Simulation summary

Ga substituting for Zn in HfIr2Zn (space group Fm-3m) (1 in 8) was studied in vdW-DF3-opt2 (remark: doubtful), where its density of electronic states g(E) within roughly 0.4 eV on either side of the Fermi level equals 0.426 states/eV per atom. Within HSE, the Zr_Hf defect in monoclinic Ga5Mn2Hf (space group C2/m, no. 12) (1 out of 4) is found to have a density of electronic states g(E) within roughly 0.4 eV on either side of the Fermi level of 0.267 states/eV per atom, a spin polarisation of the electronic states near the Fermi level of -10.06 %, a total magnetic moment per cell of 26.49 Bohr magnetons and a maximum spin magnetic moment on a single atom of 3.691 Bohr magnetons. Within GGA-PBEsol, tetragonal Cd2Cu9Ca (space group P4/mbm, no. 127) is found to have a density of electronic states g(E) within roughly 0.4 eV on either side of the Fermi level of 0.355 states/eV per atom. Within r²SCAN, the Si_As defect in hexagonal InTa4C2As (space group P-6m2, no. 187) (1 out of 4) is found to have a ΔE_sub of 0.4 eV. Within r²SCAN, trigonal Ga6SbAs5 (space group P31m, no. 157) is found to have a calculated maximum bandgap in the neighbourhood of the Fermi energy of 0.543 eV and a calculated HOMO-LUMO energy gap ΔEHL of 0.543 eV. A (100)-oriented surface of tetragonal GaIn4As5 (space group I-4m2, no. 119) (slab thickness = 4.2 Å) was studied in LDA (remark: doubtful: it includes the strain energy of another functional's geometry), where its surface energy per unit area equals 0.6 J m-2. Within GGA-PBEsol, the Ge_Ga defect (5-fold site) in orthorhombic Al4Ga3CuCa2 (space group C222, no. 21) (1 out of 9) is found to have a density of electronic states g(E) within roughly 0.4 eV on either side of the Fermi level of 0.285 states/eV per atom. Within OFR2, a (11-20)-oriented surface of rhombohedral ZnAgPdBa (space group R3m, no. 160) (slab thickness = 6.7 Å) is found to have a calculated electronic band gap of 0.0 eV.